Computed values

Task: estimate the rev-vdW-DF2 result for the band of the Ge-O stretch of O bonded to Ge and Hf (mixed with the Hf-O stretch of O bonded to Ge and Hf; one mode per cell) at the reacting site after the step Ge-O-H* + HfCl4 → Ge-O-HfCl3* + HCl (earlier: GeCl4 binds at O-H and loses Cl as HCl, then H2O replaces the grafted group's Cl with OH, releasing HCl (three times)) on alpha-cristobalite SiO2 (101) surface carrying 4.9 × 10¹⁴ single silanols/cm² (simulation cell of 1.6 nm²) (remark: the product may have lower forms).
Answer: average interatomic distance in the bonds that stretch 1.757 angstrom

Task: estimate the RPBE result for Ta diffusion in bulk bcc Mo (remark: the same calculation in r2SCAN missed its lab check).
Answer: Em(Ta_Mo–V_Mo) 1.26 eV

Q: What does r2SCAN meta-GGA give for a Zn atom (bonded to 4 O; 2.77 Å from the defect) at an O vacancy (charge +2; the missing O was bonded to 3 Zn; nearest metals Zn at 2.1 Å, Zn at 2.2 Å, Zn at 2.8 Å, Zn at 2.8 Å and Zn at 3.2 Å) in amorphous oxide of In and Zn in the atomic ratio 1:2 (remark: not checked against measurements; a learned potential made the glass; without the cell's charged background, about 0.2 eV higher per unit of positive charge; with the core hole its sign may differ)?
A: The Zn 1s XPS binding energy shift (initial-state approximation) referenced to the mean of all Zn sites in the defect-free film is 0.21 eV and the defect-induced initial-state shift in the Zn 1s binding energy of the same atom is 0.12 eV.

Q: What does LAK on r2SCAN geometries give for an O atom (bonded to 1 In, 1 Ga and 2 Zn; 3.75 Å from the defect) at interstitial H (charge -1; as a hydroxyl; nearest metals Zn at 2.5 Å, Zn at 2.6 Å, In at 2.7 Å, In at 2.8 Å and In at 3.1 Å) in a-In–Ga–Zn–O with cation ratio In:Ga:Zn = 1:3:6 (remark: such values missed their lab check; a learned potential made the glass; metals trap two of the electrons, and in HSE06 such forms are almost never as stable as charge +1)?
A: The ¹⁷O quadrupolar coupling constant C_Q is -1.57 MHz.